Compound	Space group	System	Theory	Result
barium iridium oxide (BaIr2O6)	P-31m, no. 162	(0001) facet, top layer half a plane of Ba, then 3 O	r2SCAN	surface relaxation Δz of the outer Ba atoms (relative to the slab center, outward positive) -0.48 Å
mercury beryllium telluride (Hg2BeTe3)	Cmc2_1, no. 36	(100) facet, top layer Hg, then Te	r2SCAN+rVV10	surface relaxation Δz of the outer Hg atoms (relative to the slab center, outward positive) -0.55 Å
cuprostibite (Cu2Sb)	-	(001) facet, top layer Sb, then Cu	r2SCAN	surface relaxation Δz of the outer Sb atoms (relative to the slab center, outward positive) 0.10 Å
Ti(111)	Fmmm, no. 69	top layer Ti, then Ti	r2SCAN	surface relaxation Δz of the outer Ti atoms (relative to the slab center, outward positive) -0.12 Å
Cs2CuF6	I4/mmm	(112) surface, ending in 2 F over Cs2CuF2	r2SCAN	surface relaxation Δz of the outer F atoms (relative to the slab center, outward positive) -0.11 Å
samarium iron aluminum sulfide (Sm3FeAlS7)	P6_3, no. 173	(10-10) facet, top layer half a plane of Fe, then 2 S	r2SCAN	surface relaxation Δz of the outer Fe atoms (relative to the slab center, outward positive) -0.67 Å
Ca2Ba3Si2N6(110)	C2/c, no. 15	top layer N, then Ba	r2SCAN	surface relaxation Δz of the outer N atoms (relative to the slab center, outward positive) -0.57 Å
Ga2Ca3Ge4O14(100)	C2, no. 5	top layer O, then Ca	r2SCAN	surface relaxation Δz of the outer O atoms (relative to the slab center, outward positive) -0.08 Å
chalcopyrite ZnGeSb2(001)	-	top layer half a plane of Sb, then ZnGe	r2SCAN+rVV10	surface relaxation Δz of the outer Sb atoms (relative to the slab center, outward positive) 0.15 Å
Sc-Ga compound ScGa	Cmcm, no. 63	(001) facet, top layer ScGa, then ScGa	r2SCAN	surface relaxation Δz of the outer Sc atoms (relative to the slab center, outward positive) -0.12 Å; surface relaxation Δz of the outer Ga atoms (relative to the slab center, outward positive) -0.01 Å
C15H16AgN3O3S(100)	P-1, no. 2	top layer H (out of CH3S), then half a plane of H, C, half a plane of H, CH2S (out of CH3S) and C	r2SCAN+rVV10	surface relaxation Δz of the outer H atoms (relative to the slab center, outward positive) 0.05 Å
copper zinc aluminum selenide (CuZn2AlSe4)	I-42m, no. 121	(001) facet, top layer half a plane of Zn, then 2 Se	r2SCAN	surface relaxation Δz of the outer Zn atoms (relative to the slab center, outward positive) -1.30 Å
Ag2BaSiS4(010)	I222, no. 23	top layer 2 S, then BaAg2Si	r2SCAN	surface relaxation Δz of the outer S atoms (relative to the slab center, outward positive) 0.08 Å
silver magnesium fluoride (AgMgF3)	R-3c, no. 167	(10-14) facet, top layer F, then AgMgF	r2SCAN	surface relaxation Δz of the outer F atoms (relative to the slab center, outward positive) -0.27 Å
BaCu2GeS4	P3121	(10-10) surface, ending in S over S and BaCu	r2SCAN	surface relaxation Δz of the outer S atoms (relative to the slab center, outward positive) -0.72 Å
C18H20N4NiO6(1-10)	P-1, no. 2	top layer H (out of H2O), then H, half a plane of C, C, H (out of CH), C, H, C (out of CH), H, half a plane of C, CO, H, HO (out of H2O) and N	r2SCAN+rVV10	surface relaxation Δz of the outer H atoms (relative to the slab center, outward positive) -0.04 Å
Sr2InOsO6	P21/c	(010) surface, ending in O over O	r2SCAN	surface relaxation Δz of the outer O atoms (relative to the slab center, outward positive) -0.29 Å
TaMnP	Pnma	(112) surface, ending in MnP2 over Ta	r2SCAN	surface relaxation Δz of the outer P atoms (relative to the slab center, outward positive) 0.07 Å; surface relaxation Δz of the outer Mn atoms (relative to the slab center, outward positive) -0.03 Å
C12H12HoNaO12	C2221	(001) surface, ending in O over O and O	r2SCAN+rVV10	surface relaxation Δz of the outer O atoms (relative to the slab center, outward positive) -0.39 Å
TeSeO4(150)	Cc, no. 9	top layer Se, then O	r2SCAN	surface relaxation Δz of the outer Se atoms (relative to the slab center, outward positive) -0.06 Å
RuIrO4	Cmmm	(010) surface, ending in O over RuIrO2	r2SCAN	surface relaxation Δz of the outer O atoms (relative to the slab center, outward positive) -0.04 Å
MgInBr3	Pnma	(101) surface, ending in In over Br, In, 2 Br and Mg	r2SCAN+rVV10	surface relaxation Δz of the outer In atoms (relative to the slab center, outward positive) -0.42 Å
titanium tantalum nitride (TiTaN2)	P4/mmm, no. 123	(100) facet, top layer half a plane of TaN, then TiN	r2SCAN	surface relaxation Δz of the outer Ta atoms (relative to the slab center, outward positive) -0.29 Å; surface relaxation Δz of the outer N atoms (relative to the slab center, outward positive) -0.06 Å
PtF4	Fdd2	(010) surface, ending in half a plane of F over half a plane of F and Pt	r2SCAN	surface relaxation Δz of the outer F atoms (relative to the slab center, outward positive) -0.58 Å
Gd-Al compound GdAl	Pbcm, no. 57	(010) facet, top layer Gd, then Al	r2SCAN	surface relaxation Δz of the outer Gd atoms (relative to the slab center, outward positive) -0.26 Å
nickel gallium oxide (NiGa2O4)	P4_122, no. 91	(110) facet, top layer half a plane of Ga, then NiGaO4, Ga, NiGaO4, Ga, NiGaO4 and Ga	r2SCAN+U	surface relaxation Δz of the outer Ga atoms (relative to the slab center, outward positive) -0.82 Å
europium chromium arsenide (EuCr2As2)	I4/mmm, no. 139	(001) facet, top layer half a plane of Eu, then As	r2SCAN	surface relaxation Δz of the outer Eu atoms (relative to the slab center, outward positive) -0.49 Å
MnNi3Al2	P-3m1	(01-12) surface, ending in MnNi3Al2 over MnNi3Al2	r2SCAN	surface relaxation Δz of the outer Al atoms (relative to the slab center, outward positive) 0.05 Å; surface relaxation Δz of the outer Ni atoms (relative to the slab center, outward positive) -0.13 Å; surface relaxation Δz of the outer Mn atoms (relative to the slab center, outward positive) 0.12 Å
Pt5InSi	P4/mmm	(100) surface, ending in half a plane of Pt2In over Pt3Si	r2SCAN	surface relaxation Δz of the outer Pt atoms (relative to the slab center, outward positive) -0.22 Å; surface relaxation Δz of the outer In atoms (relative to the slab center, outward positive) -0.08 Å
ZrAs	Fm-3m	(110) surface, ending in half a plane of ZrAs over ZrAs	r2SCAN	surface relaxation Δz of the outer Zr atoms (relative to the slab center, outward positive) -0.36 Å; surface relaxation Δz of the outer As atoms (relative to the slab center, outward positive) 0.13 Å
Sr-Au-Al compound SrAu3Al2	Pnma, no. 62	(101) facet, top layer Sr, then 2 Au	r2SCAN	surface relaxation Δz of the outer Sr atoms (relative to the slab center, outward positive) -0.33 Å
Ag3SbF12(110)	P-1, no. 2	top layer F, then F and 2 F	r2SCAN	surface relaxation Δz of the outer F atoms (relative to the slab center, outward positive) -0.06 Å